[harmonic transition-state theory on optB88-vdW//rev-vdW-DF2] reaction Ru(cymene)(tmm)* → Ru(cyclo[C(CH(CH3)2)CHCHC(CH2)CHCH])(tmm)* + H* on Ru(0001) precovered with 3.8 NH per nm², 1.59 nm² cell, cymene: p-cymene, tmm: trimethylenemethane (remark: the same calculation in rev-vdW-DF2 missed its lab check on clean surfaces' barriers; may be too fast, as any rise to the separated fragments isn't counted): log10 of the forward rate constant in s⁻¹ (200 °C) = 10.7, log10 of the forward rate constant in s⁻¹ (300 °C) = 11.2, log10 of the forward rate constant in s⁻¹ (400 °C) = 11.5
[harmonic transition-state theory on r2SCAN+rVV10//rev-vdW-DF2] Si₃H₈* → SiH₃SiH₂SiH₂* + H* on the Si-terminated NbSi₂(101̄2) surface with 7.8 CH₃/nm² preadsorbed, 1.53 nm² cell (remark: the same calculation in rev-vdW-DF2 missed its lab check on clean surfaces' barriers; the surface itself rearranges; it may split as it lands; may include a further rebuilding of the surface; getting through the layer probably has a higher barrier): log10 of the forward rate constant in s⁻¹ (200 °C) = 11.6, log10 of the forward rate constant in s⁻¹ (300 °C) = 11.5, log10 of the forward rate constant in s⁻¹ (400 °C) = 11.4
[harmonic transition-state theory on rev-vdW-DF2] H abstraction from the hfac ligand, Ir(hfac)(CO)₂* → Ir(CF₃C(O)CC(CF₃)O)(CO)₂* + H*, on Al-covered Ir(111) (11.2 nm⁻²), 1.61 nm² cell, hfac: hexafluoroacetylacetonate (remark: this method missed its lab check on clean surfaces' barriers; the surface itself rearranges; it may split as it lands; the layer rearranges into a higher form than its reference, and a lower one may exist; the search may have missed a lower arrangement of the layer; only an estimate, as no saddle converged; may be too fast, as any rise to the separated fragments isn't counted; further bonds break past the saddle): log10 of the forward rate constant in s⁻¹ (200 °C) = -9.0, log10 of the forward rate constant in s⁻¹ (300 °C) = -5.0, log10 of the forward rate constant in s⁻¹ (400 °C) = -2.2
[harmonic transition-state theory on optB88-vdW//rev-vdW-DF2] step in which adsorbed H₂O and adsorbed Cl react to give adsorbed HCl and adsorbed OH on Si/Ti-terminated Ti₅Si₃(0001) (remark: the same calculation in rev-vdW-DF2 missed its lab check on barriers; the program warned about an electronic state): log10 of the forward rate constant in s⁻¹ (200 °C, per site at unit coverages) = 0.9, log10 of the forward rate constant in s⁻¹ (300 °C, per site at unit coverages) = 3.0, log10 of the forward rate constant in s⁻¹ (400 °C, per site at unit coverages) = 4.4, log10 of the backward rate constant in s⁻¹ (300 °C, per site at unit coverages) = 9.2
[harmonic transition-state theory on optB88-vdW//rev-vdW-DF2] the reaction NH3* → NH2* + H* on Rh(211) precovered with 1.7 hfac per nm², 1.78 nm² cell, hfac: hexafluoroacetylacetonate (remark: the same calculation in rev-vdW-DF2 missed its lab check on clean surfaces' barriers; the layer has a lower arrangement that the search missed; the search may have missed a lower arrangement of the layer): log10 of the forward rate constant in s⁻¹ (200 °C) = 1.1, log10 of the forward rate constant in s⁻¹ (300 °C) = 3.2, log10 of the forward rate constant in s⁻¹ (400 °C) = 4.6, log10 of the backward rate constant in s⁻¹ (300 °C, per site at unit coverages) = 3.0
[harmonic transition-state theory on optB88-vdW//rev-vdW-DF2] the reaction Ru(C6H6)(chd)* → Ru(cyclo[CH2CHCHCHCHCH])(C6H6)* + H* on Al-terminated RuAl(100) precovered with 22.3 Ru per nm², 1.61 nm² cell, chd: 1,3-cyclohexadiene (remark: the same calculation in rev-vdW-DF2 missed its lab check on clean surfaces' barriers; the surface itself rearranges; an adsorbate's ring lies on the surface, and has nearly left its metal; it may split as it lands; the barrier may be far too high, as the path may not begin at the reactant's lowest pose; the saddle has no imaginary mode on a rigid slab; the program warned about an electronic state; the search may have missed a lower arrangement of the layer; DFT didn't follow the whole path; may be too fast, as any rise to the separated fragments isn't counted): log10 of the forward rate constant in s⁻¹ (200 °C) = -2.6, log10 of the forward rate constant in s⁻¹ (300 °C) = 0.1, log10 of the forward rate constant in s⁻¹ (400 °C) = 2.0
[harmonic transition-state theory on r2SCAN+rVV10//rev-vdW-DF2] the reaction AlFI2* → AlI2* + F* on Al-terminated NiAl(100) (remark: the same calculation in rev-vdW-DF2 missed its lab check on barriers): log10 of the forward rate constant in s⁻¹ (200 °C) = 7.4, log10 of the forward rate constant in s⁻¹ (300 °C) = 8.3, log10 of the forward rate constant in s⁻¹ (400 °C) = 8.9, log10 of the reaction probability per collision from the gas (300 °C) = 0.0
[harmonic transition-state theory on r2SCAN+rVV10//rev-vdW-DF2] reaction AlH(CH3)2* → Al(CH3)2* + H* on Al-terminated γ-TiAl(110) precovered with 7.3 Br per nm², 1.37 nm² cell (remark: the same calculation in rev-vdW-DF2 missed its lab check on clean surfaces' barriers; the surface itself rearranges; the layer has a lower arrangement that the search missed; the barrier may be too high, as the path starts above the reactants' lowest state; the saddle has no imaginary mode on a rigid slab; may include a further rebuilding of the surface; the slab's lower magnetic state isn't used): log10 of the forward rate constant in s⁻¹ (200 °C) = 2.4, log10 of the forward rate constant in s⁻¹ (300 °C) = 4.1, log10 of the forward rate constant in s⁻¹ (400 °C) = 5.4
[harmonic transition-state theory on rev-vdW-DF2] SiH₂Cl₂(a) → SiHCl₂(a) + H(a) on Si-terminated t-WSi₂(112) predosed to a coverage of 14.5 F atoms/nm², 1.24 nm² cell (remark: this method missed its lab check on clean surfaces' barriers; the surface itself rearranges; the layer rearranges into a lower form than its reference; the layer has a lower arrangement that the search missed; counts from the reactant's rearranged layer; may include a further rebuilding of the surface): log10 of the forward rate constant in s⁻¹ (200 °C) = -1.9, log10 of the forward rate constant in s⁻¹ (300 °C) = 0.5, log10 of the forward rate constant in s⁻¹ (400 °C) = 2.2
[harmonic transition-state theory on RPBE//rev-vdW-DF2] reaction Ti(N(CH3)2)2Cl2* → Ti(N(CH3)2)2Cl* + Cl* on Si-terminated C54-TiSi2(111) precovered with 7.3 CH3 per nm², 1.36 nm² cell (remark: the surface itself rearranges; the layer rearranges into a lower form than its reference; an adsorbed state may be short-lived; the layer has a lower arrangement that the search missed; counts from the reactant's rearranged layer; the top may be too high, as its layer is in a higher form than the reactant's; may include a further rebuilding of the surface; may be too fast, as any rise to the separated fragments isn't counted; the reactant is unbound in this method, so this means little): log10 of the forward rate constant in s⁻¹ (200 °C) = -16.2, log10 of the forward rate constant in s⁻¹ (300 °C) = -11.4, log10 of the forward rate constant in s⁻¹ (400 °C) = -8.1
[harmonic transition-state theory on rev-vdW-DF2] H₂* → 2 H* on Si-terminated Mo₃Si(110) with 8.9 Cl atoms per nm² preadsorbed, 1.35 nm² cell (remark: this method missed its lab check on clean surfaces' barriers; the saddle has no imaginary mode on a rigid slab; the saddle is mainly another motion than the bond's breaking): log10 of the forward rate constant in s⁻¹ (200 °C) = 4.1, log10 of the forward rate constant in s⁻¹ (300 °C) = 4.9, log10 of the forward rate constant in s⁻¹ (400 °C) = 5.5, log10 of the backward rate constant in s⁻¹ (300 °C, per site at unit coverages) = 4.6, log10 of the reaction probability per collision from the gas (300 °C, if the layer doesn't block it) = -6.4
[harmonic transition-state theory on r2SCAN+rVV10//rev-vdW-DF2] CH₃C* → CH₂C* + H* over the clean Al-terminated D023-ZrAl₃(110) surface (remark: the same calculation in rev-vdW-DF2 missed its lab check on barriers): log10 of the forward rate constant in s⁻¹ (200 °C) = 6.4, log10 of the forward rate constant in s⁻¹ (300 °C) = 7.4, log10 of the forward rate constant in s⁻¹ (400 °C) = 8.1, log10 of the backward rate constant in s⁻¹ (300 °C, per site at unit coverages) = 7.8